First-principles data

antiperovskite CLa₃Sn
functional: DFT-r2SCAN
average Bader volume of La: 25.1 Å³
average Bader volume of Sn: 49.1 Å³
average Bader volume of C: 18.0 Å³